transition-state theory on ωB97M-V//r2SCAN+rVV10 run on amorphous SiO₂ with 4.1 OH/nm², reaction O-H* + Ru(EtCp)2 → O-Ru(EtCp)* + EtCpH (Ru(EtCp)2 = bis(ethylcyclopentadienyl)ruthenium) at a full inhibitor layer of dichlorodimethylsilane (bound by SiMe2Cl2 + H* → SiC2H6Cl* + HCl; 2.8 per nm²), surface cell area 1.45 nm², p = 10 Pa (remark: not checked against measurements; one patch of a glass that a learned potential made; the slab has a lower form; with estimated vibrations) finished: Arrhenius activation energy of the reaction from the adsorbed state (250 °C) = 2.47 eV, log10 of the rate constant of the reaction from the adsorbed state in s⁻¹ (250 °C) = -12.8, log10 of the reverse rate constant in s⁻¹ (250 °C) = 8.9, Arrhenius activation energy of desorption of the gaseous product (250 °C) = 0.65 eV, log10 of the rate constant of desorption of the gaseous product in s⁻¹ (250 °C) = 11.4, log10 of the reaction probability per collision (250 °C) = -25.0
PBEsol ΔSCF on r2SCAN+rVV10 geometries run on monoclinic HfO₂ (1̄11) surface after fluorination (18.3 × 10¹⁴ F atoms/cm²), surface Hf atom (bonded to 4 F and 4 O; 2.2 Å below the adsorbate-free surface's top heavy atom; one of 2 alike) beside reacted HfI4 (split into HfI3 (on F) and I (on Hf)), adsorption density 0.76 nm⁻² (remark: its lab check passed, but had no case like this; the surface is metastable, as it has a lower form; other products may be lower; less sure, as electrons probably drifted into a level that the hole pulls down; less sure for a transition metal in a compound) finished: core-level Hf 4f7/2 binding-energy shift (relative to the substrate's own line) = 1.07 eV
r2SCAN+rVV10 run on AlN(10-10), with one OH on each top Al and one H on each top N, after adsorbing 1.1 HF per nm², 0.93 nm² supercell (remark: a rebuilt layer, which a real surface needn't reach; the starting surface has a lower form) finished: mean Bader charge (added H bonded to 1 N) = 0.36 e, mean H-N bond length (added H bonded to 1 N) = 1.013 Å
HSE run on amorphous Al₂O₃/amorphous In₃GaZn₂O₈ heterostructure, heterointerface 1 (remark: one small model of the interface; this method missed its lab check) finished: valence band offset (VBM of amorphous In3GaZn2O8 less that of amorphous Al2O3) = -0.17 eV, conduction band offset (CBM of amorphous Al2O3 less that of amorphous In3GaZn2O8) = 3.35 eV
r2SCAN+rVV10 run on free-standing (101) slab of tetragonal (P42/nmc) Hf₀.₅Zr₀.₅O₂ with 6 cation layers, indexed on a 3.6 × 3.6 × 5.2 Å cell, Hf and Zr in alternate planes, bare, doped with 1 Sr for Hf and 1 O vacancy per 45 Å² cell, dopants in the middle layers (remark: not checked against measurements; the doped film is only metastable; the k-mesh can miss a band edge) finished: ionisation energy (face with the higher vacuum level) = 7.15 eV, ionisation energy (face with the lower vacuum level) = 6.99 eV, electron affinity (face with the higher vacuum level) = 3.07 eV, electron affinity (face with the lower vacuum level) = 2.91 eV, computed band gap (counting any surface states) = 4.08 eV
r²SCAN run on diamond (Fd-3m) with 1.56% of the C atoms replaced by B (2.8×10²¹ cm⁻³), neutral dopants arranged periodically, fixed undoped r2SCAN cell, without spin-orbit interaction (remark: not checked against measurements) finished: Fermi level below the valence band edge = 0.502 eV, Fermi level below the conduction band edge = 4.711 eV
r2SCAN+rVV10 run on gaseous isopropoxodimethylindium (InMe2(OiPr)), O atom (bonded to C and In), molecule in vacuo finished: bond length O-C = 1.41 Å, bond length O-In = 2.02 Å
ωB97M-V/SMD//B3LYP-D4 with no outer waters run on aqueous C10H12N2O8⁴⁻, singlet; ligand, in any protonation state: ethylenediaminetetraacetate finished: intrinsic atomic orbital charge on the most negative donor atom = -0.80 e
RPBE//rev-vdW-DF2 run on tmeda adsorbed on Co(0001), tmeda: tetramethylethylenediamine (remark: the same calculation in rev-vdW-DF2 missed its lab check) finished: adsorption energy (negative if bound) = 0.56 eV, formation energy (against CH4(g), NH3(g) and H2(g)) = 7.72 eV
RPBE on rescaled r2SCAN geometries run on cubic iridium (Ir) (space group Fm3̄m), free-standing (110) nanofilm (thickness 1.36 nm), 10 monolayers (remark: this method missed its lab check on elements' work functions) finished: work function = 4.82 eV
r²SCAN run on amorphous indium gallium zinc oxide with an atomic ratio of In:Ga:Zn = 3:1:1, 11 O atoms (those within 4 Å of the defect) at interstitial H (charge -1; as H on metal; nearest metals In at 1.8 Å, Zn at 1.9 Å, Ga at 2.7 Å, In at 2.9 Å and In at 3.3 Å) (remark: not checked against measurements; a learned potential made the glass; usually not the lowest form at this charge; without the cell's charged background, about 0.2 eV higher per unit of positive charge) finished: mean initial-state O 1s binding-energy shift (relative to the same atoms without the defect) = -0.09 eV
LAK ΔSCF on r2SCAN geometries run on amorphous In₂O₃, In atom (with a share of the trapped electrons; neighbours O at 2.07, 2.11 and 2.16 Å; nearest metal In at 2.80 Å; 1.76 Å from the defect) at an O vacancy (charge 0; the missing O was bonded to 4 In; nearest metals In at 1.8 Å, In at 2.0 Å, In at 2.6 Å, In at 3.0 Å and In at 3.7 Å) (remark: not checked against measurements; a learned potential made the glass; it may ionize in a larger cell) finished: core-level In 3d binding-energy shift (relative to its element's mean in the defect-free film) = -0.33 eV
r²SCAN run on amorphous In-Ga-Zn oxide (In:Ga:Zn = 2:1:1), In atom (bonded to 5 O at 2.06 to 2.23 Å), defect-free, quenched sample 7 (remark: such values missed their lab check, which had only other elements; a learned potential made the glass) finished: quadrupole coupling C_Q of ¹¹⁵In = 155 MHz, field-gradient asymmetry η = 0.53
r²SCAN run on SiGe (space group F-43m), recoiling Ge atom, bonded to 4 Si, 144-atom cell at 0 K, kicked along [0.75 0.4 1], 54° from pointing at a bonded neighbour, on a line that passes 1.3 Å from the Ge atom 3.7 Å ahead, one trajectory after a recoil of 24.8 eV (remark: not checked against measurements) finished: potential energy over the perfect crystal's (at the trajectory's highest frame) = 18.88 eV
r2SCAN+rVV10//rev-vdW-DF2 run on the reaction Ru(acac)3* → Ru(CH3C(O)CC(CH3)O)(acac)2* + H* on Al-terminated RuAl(100) precovered with 1.2 acac per nm², 1.61 nm² cell, acac: acetylacetonate (remark: the same calculation in rev-vdW-DF2 missed its lab check on clean surfaces' barriers; the barrier may be too high, as the path starts above the reactants' lowest state; any barrier to entering the layer is left out) finished: energy of the transition state relative to the gas-phase reactant = -1.39 eV
HSE06-D3(BJ)//r2SCAN+rVV10 with a CCSD(T) cluster correction run on H-covered Si(110) surface, apart from the reacting sites, reaction SiH3CH3(g) → SiH2CH3* + H* (dissociative adsorption) at two bonded surface atoms (bare Si and bare Si), 1.25 nm² supercell (remark: not checked against measurements) finished: adsorption energy before reaction (negative if bound) = -0.47 eV, reaction energy (from the separated reactants to the product) = -2.41 eV
harmonic transition-state theory on RPBE//rev-vdW-DF2 run on MoSi₂(101̄1) surface reaction CH₂NH* → CHNH* + H* (hexagonal crystal structure, Si-terminated slab) finished: log10 of the forward rate constant in s⁻¹ (200 °C) = 3.0, log10 of the forward rate constant in s⁻¹ (300 °C) = 4.7, log10 of the forward rate constant in s⁻¹ (400 °C) = 6.0, log10 of the backward rate constant in s⁻¹ (300 °C, per site at unit coverages) = 4.7, log10 of the reaction probability per collision from the gas (300 °C) = -2.5
rev-vdW-DF2 run on CH₃O(ads) on Al₃Ti(110) with Al termination (remark: this method missed its lab check) finished: formation energy (against CH4(g), H2O(g) and H2(g)) = -0.27 eV
B2GP-PLYP-D3(BJ)//ωB97X-D3(BJ) run on gaseous Ga(NEtMe)2, name: bis(ethylmethylamido)gallium (remark: not checked against measurements) finished: vertical ionization energy = 6.86 eV, adiabatic ionization energy = 5.77 eV, vertical electron affinity = 0.94 eV, adiabatic electron affinity = 1.60 eV, anion vertical detachment energy = 1.94 eV
ωB97M-V//ωB97X-D3(BJ) run on the gas-phase dissociative electron attachment e⁻ + BBr3(thf) → BBr2(thf) + Br⁻, thf: tetrahydrofuran (remark: not checked against measurements) finished: thermochemical threshold energy at 0 K = 0.97 eV
PBEsol ΔSCF on HSE06 geometries run on Ga-terminated GaAs(001)/Al₂O₃ heterostructure, Al atom (bonded to 5 O at 1.84 to 2.05 Å; 1.8 Å into the amorphous Al2O3 from the interface) in a stack (remark: atoms' shifts narrowly missed their lab check; one small model of the interface; the frozen core made Al's shifts 12% off in test molecules) finished: core-level Al 2p binding-energy shift (relative to the mean line inside the amorphous Al2O3) = 0.50 eV, initial-state part of the Al 2p shift (relative to the mean line inside the amorphous Al2O3) = 0.83 eV, final-state (screening) part of the Al 2p shift (relative to the mean line inside the amorphous Al2O3) = -0.33 eV
ωB97X-D3(BJ) run on gaseous VO2⁻, triplet, anion of: vanadium dioxide finished: harmonic wavenumber (mode 1 of 3 in ascending order) = 291 cm-1, harmonic wavenumber (mode 2 of 3 in ascending order) = 957 cm-1, harmonic wavenumber (mode 3 of 3 in ascending order) = 961 cm-1
r2SCAN on r2SCAN+rVV10 geometries run on a-Si₄O₅N₂, reaction Si-N + H2O → Si-OH + H-N of one molecule with one Si-N bond, one bond picked for low TS energy, r = 1.75 Å, attacked Si coordination: 2 O + 2 N, leaving N coordination: 3 Si (115°, 129° to the bond) (remark: barely checked against measurements; a learned potential made the glass; probably about 0.2 eV too low, to judge by coupled cluster on molecules; the attacked bond doesn't fully break) finished: transition-state energy (relative to the free gas and the empty glass) = 0.17 eV, activation barrier (from the molecule's lowest state beside the bond) = 0.60 eV
scalar-relativistic r2SCAN run on isolated neutral I–Bi diatomic system, spin treatment: unrestricted, state: lowest found finished: net number of unpaired spins (0.4 Å apart) = 2, net number of unpaired spins (0.45 Å apart) = 2, net number of unpaired spins (0.5 Å apart) = 2, net number of unpaired spins (0.7 Å apart) = 2, net number of unpaired spins (0.8 Å apart) = 4, net number of unpaired spins (0.9 Å apart) = 2